DFT results

the reaction Ta(N(CH3)2)2* → Ta(N(CH3)2)* + N(CH3)2* on Al-terminated Al3Ta(110) precovered with 17.2 Al per nm², 1.4 nm² cell
functional: harmonic transition-state theory on RPBE//rev-vdW-DF2
remark: a lower path, on which other bonds change too, may exist
base-10 logarithm of the forward reaction rate constant in s⁻¹ at 200 °C: 5.6
base-10 logarithm of the forward reaction rate constant in s⁻¹ at 300 °C: 6.9
base-10 logarithm of the forward reaction rate constant in s⁻¹ at 400 °C: 7.9

Cl abstraction by adsorbed Al(CH₃CH(CH₂)CH₃)2 from CuCl* to form Al(CH₃CH(CH₂)CH₃)2Cl* and Cu* over θ phase CuAl₂(101) terminated by Al and Cu
functional: harmonic transition-state theory on RPBE//rev-vdW-DF2
remark: the saddle is only one stage's, and another may be higher; DFT didn't follow the whole path
200 °C forward rate constant per site at unit coverages, log10(k/s⁻¹): 10.9
300 °C forward rate constant per site at unit coverages, log10(k/s⁻¹): 11.0
400 °C forward rate constant per site at unit coverages, log10(k/s⁻¹): 11.1
common logarithm of the rate constant of the back reaction in s⁻¹ per site, at 300 °C and unit coverages: 9.7

elementary step BH₂OC(CH₃)(CHC(CH₃)(O))* → BHOC(CH₃)(CHC(CH₃)(O))* + H* over the Mo(111) slab
functional: harmonic transition-state theory on optB88-vdW//rev-vdW-DF2
remark: the same calculation in rev-vdW-DF2 missed its lab check on barriers; a lower, chelated state may have been missed
base-10 logarithm of the forward reaction rate constant in s⁻¹ at 200 °C: 12.7
base-10 logarithm of the forward reaction rate constant in s⁻¹ at 300 °C: 12.8
base-10 logarithm of the forward reaction rate constant in s⁻¹ at 400 °C: 12.8

loss of one Cl atom from adsorbed AlClF to the surface, forming AlF* and Cl*, on Al-terminated Ni₂Al₃(101̄1)
functional: harmonic transition-state theory on rev-vdW-DF2
remark: this method missed its lab check on barriers
base-10 logarithm of the forward reaction rate constant in s⁻¹ at 200 °C: 10.1
base-10 logarithm of the forward reaction rate constant in s⁻¹ at 300 °C: 10.6
base-10 logarithm of the forward reaction rate constant in s⁻¹ at 400 °C: 10.9
common logarithm of the rate constant of the back reaction in s⁻¹ per site, at 300 °C and unit coverages: 6.6

CH₂C(CH)O* dissociating to CH₂C(C)O* + H* on Al/Cu-terminated η2-CuAl(001) (b < c < a)
functional: harmonic transition-state theory on r²SCAN+rVV10//rev-vdW-DF2
remark: the same calculation in rev-vdW-DF2 missed its lab check on barriers
base-10 logarithm of the forward reaction rate constant in s⁻¹ at 200 °C: -0.8
base-10 logarithm of the forward reaction rate constant in s⁻¹ at 300 °C: 1.7
base-10 logarithm of the forward reaction rate constant in s⁻¹ at 400 °C: 3.4
common logarithm of the rate constant of the back reaction in s⁻¹ per site, at 300 °C and unit coverages: 5.9

dissociation step RhCl(CO)₂(ad) → RhCl(CO)(ad) + CO(ad) on Rh(211) precovered with 7.5 × 10¹⁴ CO/cm², 1.07 nm² cell
functional: harmonic transition-state theory on r²SCAN+rVV10//rev-vdW-DF2
remark: the same calculation in rev-vdW-DF2 missed its lab check on clean surfaces' barriers; the saddle has no imaginary mode on a rigid slab; the saddle is mainly another motion than the bond's breaking; the slab's lower magnetic state isn't used; may be too fast, as any rise to the separated fragments isn't counted
base-10 logarithm of the forward reaction rate constant in s⁻¹ at 200 °C: 11.6
base-10 logarithm of the forward reaction rate constant in s⁻¹ at 300 °C: 11.7
base-10 logarithm of the forward reaction rate constant in s⁻¹ at 400 °C: 11.8

loss of one O atom from adsorbed MoOI₂ to the surface, forming MoI₂* and O*, on Si-terminated Mo₅Si₃(110)
functional: harmonic transition-state theory on r²SCAN+rVV10//rev-vdW-DF2
remark: the same calculation in rev-vdW-DF2 missed its lab check on barriers; the saddle has no imaginary mode on a rigid slab
base-10 logarithm of the forward reaction rate constant in s⁻¹ at 200 °C: 8.6
base-10 logarithm of the forward reaction rate constant in s⁻¹ at 300 °C: 9.4
base-10 logarithm of the forward reaction rate constant in s⁻¹ at 400 °C: 9.9
common logarithm of the rate constant of the back reaction in s⁻¹ per site, at 300 °C and unit coverages: 1.7

reaction iPr-dad* → CH3CH(CH3)NCHCH* + CH3CH(CH3)N* on Ni/Si-terminated NiSi(010) (axes b < a < c), iPr-dad: 1,4-diisopropyl-1,4-diazabutadiene
functional: harmonic transition-state theory on r²SCAN+rVV10//rev-vdW-DF2
remark: the same calculation in rev-vdW-DF2 missed its lab check on barriers
base-10 logarithm of the forward reaction rate constant in s⁻¹ at 200 °C: 6.3
base-10 logarithm of the forward reaction rate constant in s⁻¹ at 300 °C: 7.5
base-10 logarithm of the forward reaction rate constant in s⁻¹ at 400 °C: 8.3
common logarithm of the rate constant of the back reaction in s⁻¹ per site, at 300 °C and unit coverages: -3.8
log10 of the probability of reaction per surface impingement from the gas at 300 °C: 0.0